DFT results

HSE06 predicts that the (100) surface of orthorhombic intermetallic Ca2Zn3 [Immm] (d_slab = 6.6 Å) has a work function of 3.00 eV.
WC gives the (110) surface of triclinic intermetallic Au13Cu2 [P-1] (d_slab = 7.9 Å) a work function of 5.07 eV.
PBEsol predicts that the (110) surface of ScTiCu4Al2 [I41/amd] (4.3 Å film) has a work function of 4.08 eV.
HSE06 gives the (10-10) surface of Au3Bi5Sb [P31m] (17.6 Å film) a work function of 4.11 eV.
LDA gives the (10-10) surface of trigonal intermetallic NbMo2 [P-3m1] (d_slab = 15.5 Å) a work function of 3.73 eV.
r2SCAN predicts that S substituting for Cl in a sheet of Y2GeCl2 (1 in 14) (remark: doubtful) has a work function of 4.45 eV.
r2SCAN predicts that the (110) surface of cubic intermetallic LaAgInGa [F-43m] (d_slab = 10.0 Å) has a work function of 3.53 eV.
PBEsol predicts that the (001) surface of La3In2Ga2 [C2/m] (7.8 Å film) has a work function of 3.22 eV.
r2SCAN+SOC predicts that the (10-10) surface of hexagonal scandium hafnium boride Sc2HfB6 [P6/mmm] (d_slab = 18.8 Å) has a work function of 3.70 eV.
mBEEF predicts that the (10-11) surface of rhombohedral molybdenum nitride Mo3N2 [R-3m] (d_slab = 4.9 Å) has a work function of 4.48 eV.
PBEsol predicts that the (111) surface of HoTl3 [Pm-3m] (8.1 Å film) has a work function of 3.67 eV.
PBEsol gives a (101) film of Cu2Al5 (about 8 Å thick) a work function of 4.13 eV.